PET-OMat-S (machine-learned potential) predicts that ZrCo6Ge4Si2 in P-6m2 has a heat of formation of -0.43 eV/atom.